DFT-HSE06 gives a neutral Ag-on-Se antisite (site 1 of 2) in RbAg3Se2 (space group C2/m) (36-atom cell, from the pure elements) (remark: doubtful: it includes the strain energy of another functional's geometry) an E_form of 2.6 eV. DFT-PBEsol predicts that B(i)^× in Ta4CuTe4Se4 (space group I-4m2, #119) (supercell size: 26 atoms, reference: pure elements) has an E_form of 1.4 eV. HSE06+D3(BJ) gives Zr(Hf)^× (site 1 of 2) in Hf2ZrTiS8 (space group P3m1, #156) (supercell size: 36 atoms, reference: pure elements) (remark: doubtful: it includes the strain energy of another functional's geometry) an E_form of 0.1 eV. DFT-PBEsol predicts that In(i)^× in Y3PtAuAgIn3 (space group P3, #143) (supercell size: 27 atoms, reference: pure elements) has an E_form of 2.4 eV. DFT-HSE06 predicts that Al(Au)^× (next to 2 Al and 10 Au) in Au5Al (space group P-62m, #189) (36-atom supercell, Au-rich conditions) (remark: doubtful: it includes the strain energy of another functional's geometry) has an E_form of -0.1 eV. DFT-HSE06 gives a neutral S vacancy (next to 2 La and 4 Y) in La3Y5S8 (space group R-3m) (32-atom cell, from the pure elements) (remark: doubtful: it includes the strain energy of another functional's geometry) an E_form of 4.4 eV. DFT-HSE06 predicts that Hf(i)^× in Y2HfPt3Si4 (space group P-4m2, #115) (supercell size: 30 atoms, reference: pure elements) (remark: doubtful: it includes the strain energy of another functional's geometry) has an E_form of 3.2 eV. DFT-PBEsol gives Ag(Cu)^× (site 2 of 2) in AgCu2BiF8 (space group I-4, #82) (supercell size: 24 atoms, reference: pure elements) an E_form of 1.2 eV.